amorphous InGaZnO₄ with a surface OH density of 6.9 nm⁻², Ga atom (in C2H6GaO; bonded to C and O, and to 2 O of the surface) of the adsorbed product of the step O-GaEt2* + H2O → O-GaEt(OH)* + C2H6 (earlier: GaEt3 binds at O-H and loses Et as C2H6), coverage 0.86 per nm² by PBEsol ΔSCF on r2SCAN+rVV10 geometries (remark: not checked against measurements; one small patch, and a learned potential made the glass; the surface is metastable, as it has a lower form; the product may have lower forms) → core-level Ga 2p3/2 binding-energy shift (relative to Ga bonded to 3 C in gaseous GaEt3) -0.51 eV
GaN(101̄0) with one OH on each surface Ga atom and one H on each surface N atom, surface Ga atom (bonded to 4 N; 2.6 Å below the surface's top heavy atom; one of 6 alike) by r2SCAN ΔSCF on r2SCAN+rVV10 geometries (remark: its lab check passed, but had no case like this) → Ga 2p3/2 binding energy shift relative to the substrate peak 0.23 eV, initial-state term of ΔE_B(Ga 2p3/2) relative to the substrate line 0.05 eV, final-state component of the Ga 2p3/2 CLS (referenced to the substrate line) 0.18 eV
fluorinated β-Ga2O3(010), with 2.9 terminal F and 8.7 bridging F per nm², surface Ga atom (bonded to 3 O and F; 3.0 Å below the surface's top heavy atom; one of 4 alike) by r2SCAN ΔSCF on r2SCAN+rVV10 geometries (remark: its lab check passed, but had no case like this; the surface is metastable, as it has a lower form) → Ga 2p3/2 binding energy shift relative to the substrate peak 0.35 eV, initial-state term of ΔE_B(Ga 2p3/2) relative to the substrate line 0.22 eV, final-state component of the Ga 2p3/2 CLS (referenced to the substrate line) 0.13 eV